Within r2SCAN, Rb₂Zn₂O₃ in C2/m is found to have a formation enthalpy of -1.5 eV atom⁻¹.

Within r2SCAN, Cu₂MgSiSe₃S in Cm is found to have a formation enthalpy of -0.7 eV atom⁻¹.

ordered In₀.₇₅Al₀.₂₅P in P-43m was studied in HSE06, where its formation enthalpy equals -0.4 eV atom⁻¹.

Na₂PdS₂ in Cmc2₁ was studied in r2SCAN+rVV10, where its formation enthalpy equals -1.0 eV atom⁻¹.